| Crystal | Symmetry | Method | Cell volume per atom [Å^3/atom] |
|---|---|---|---|
| Ga2SnTe | I-42d, no. 122 | r2SCAN+rVV10 | 29.5 |
| ScNiSi2 | Cmcm, no. 63 | r2SCAN | 14.7 |
| K3Mg2SnCl9 | P-3m1, no. 164 | r2SCAN+rVV10 | 27.1 |
| Hf4VN4 | I4/m, no. 87 | r2SCAN | 12.3 |
| HgAs2 | C2/m, no. 12 | r2SCAN+rVV10 | 24.1 |
| Fr3CaMn2F9 | P-3m1, no. 164 | r2SCAN+U | 17.5 |
| K5AgO2Cl2 | Cmmm, no. 65 | r2SCAN+rVV10 | 24.6 |
| KAgYCl5 | C2/c, no. 15 | r2SCAN+rVV10 | 28.5 |
| Mg2Ni3Sn2 | R3m, no. 160 | r2SCAN | 16.0 |
| La2SbS | P-3m1 | r2SCAN+rVV10 | 29.8 |
| Ca2AgFeO3Se | P4/nmm | r2SCAN | 15.1 |
| Y2Ni2Pt | Immm, no. 71 | r2SCAN | 18.1 |